First-principles data

LiAlSe₂ (lithium aluminum diselenide) in Cm, No. 8; HSE; volumetric mass density: 3.447 g/cm3; nearest-neighbor distance averaged over all atoms: 2.357 Å
Sc5AgAu4 in P4/mmm; r²SCAN; volumetric mass density: 9.515 g/cm3; nearest-neighbor distance averaged over all atoms: 2.925 Å; lattice constant a: 3.403 Å; unit cell dimension c: 16.89 Å; average of the 8 shortest interatomic distances from the Ag site: 2.968 Å
Sc8SnPb3N2 in Amm2; r²SCAN; volumetric mass density: 6.438 g/cm3; nearest-neighbor distance averaged over all atoms: 2.460 Å; lattice constant a: 6.224 Å; b-axis lattice constant: 6.224 Å; unit cell dimension c: 15.02 Å; average of the 9 shortest interatomic distances from the Pb site: 3.107 Å
Pd₃Al₅ in Pmmm, No. 47; r²SCAN; volumetric mass density: 6.467 g/cm3; nearest-neighbor distance averaged over all atoms: 2.649 Å; lattice constant a: 3.662 Å; b-axis lattice constant: 3.967 Å; unit cell dimension c: 8.029 Å; average of the 12 shortest interatomic distances from the Pd site: 2.756 Å
VMn3Pd12 in P4/mmm; r²SCAN; volumetric mass density: 10.48 g/cm3; nearest-neighbor distance averaged over all atoms: 2.734 Å; lattice constant a: 3.894 Å; unit cell dimension c: 15.60 Å; average of the 12 shortest interatomic distances from the V site: 2.723 Å
C₂H₆Se₂ in P2₁2₁2₁, No. 19; r2SCAN+D3(BJ); volumetric mass density: 2.542 g/cm3; nearest-neighbor distance averaged over all atoms: 1.241 Å; lattice constant a: 5.526 Å; b-axis lattice constant: 7.270 Å; unit cell dimension c: 12.23 Å; Se-site bond distance averaged over the first neighbor shell: 1.469 Å
FeNO₄ in C2, No. 5; GGA-PBEsol; volumetric mass density: 3.096 g/cm3; nearest-neighbor distance averaged over all atoms: 1.460 Å; lattice constant a: 6.568 Å; b-axis lattice constant: 6.668 Å; unit cell dimension c: 6.556 Å; angle between the a and c axes of the conventional cell: 90.40 degrees
Ge3C2 in I-4m2, at 6 GPa; r2SCAN+rVV10; volumetric mass density: 6.033 g/cm3; nearest-neighbor distance averaged over all atoms: 2.001 Å; shortest C–neighbor distance in the first coordination shell: 1.614 Å; maximum first-shell bond length around carbon: 1.892 Å; volume change: -11.98 %
Li₂MgTiS₄ in I4̄, No. 82; HSE; volumetric mass density: 2.079 g/cm3; nearest-neighbor distance averaged over all atoms: 2.334 Å; lattice constant a: 5.634 Å; unit cell dimension c: 10.79 Å; average of the 4 shortest interatomic distances from the Ti site: 2.260 Å
CaCu₄In₂Sn in R3̄m, No. 166; GGA-PBEsol; volumetric mass density: 7.053 g/cm3; nearest-neighbor distance averaged over all atoms: 2.646 Å; lattice constant a: 4.386 Å; unit cell dimension c: 27.25 Å; Cu-site bond distance averaged over the first neighbor shell: 2.977 Å
Rb₄Ta₃NbO₁₂ in Im3̄m, No. 229; HSE; volumetric mass density: 7.440 g/cm3; nearest-neighbor distance averaged over all atoms: 2.179 Å; lattice constant a: 8.052 Å; average of the 12 shortest interatomic distances from the Rb site: 2.847 Å
GeZr₃O₈ in P4̄m2, No. 115; GGA-PBEsol; volumetric mass density: 6.031 g/cm3; nearest-neighbor distance averaged over all atoms: 2.013 Å; lattice constant a: 3.522 Å; unit cell dimension c: 10.53 Å; average of the 4 shortest interatomic distances from the Ge site: 1.969 Å
Au2HgGeTe2S2 in C2; GGA-PBEsol; volumetric mass density: 7.868 g/cm3; nearest-neighbor distance averaged over all atoms: 2.472 Å; lattice constant a: 8.425 Å; b-axis lattice constant: 11.70 Å; unit cell dimension c: 5.530 Å; angle between the a and c axes of the conventional cell: 130.2 degrees
H₄PbNCl₃ in R3, No. 146; r2SCAN+rVV10; volumetric mass density: 3.197 g/cm3; nearest-neighbor distance averaged over all atoms: 1.630 Å; lattice constant a: 7.471 Å; average of the 3 shortest interatomic distances from the Pb site: 2.829 Å
HfPtSSe3 in Pm; HSE06+D3; volumetric mass density: 7.909 g/cm3; nearest-neighbor distance averaged over all atoms: 2.477 Å; lattice constant a: 6.056 Å; b-axis lattice constant: 3.670 Å; unit cell dimension c: 6.071 Å; angle between the a and c axes of the conventional cell: 90.26 degrees
Mg₂NbO₃ in P3̄m1, No. 164; r²SCAN; volumetric mass density: 5.421 g/cm3; nearest-neighbor distance averaged over all atoms: 2.095 Å; lattice constant a: 2.906 Å; unit cell dimension c: 7.938 Å; average of the 6 shortest interatomic distances from the Nb site: 2.298 Å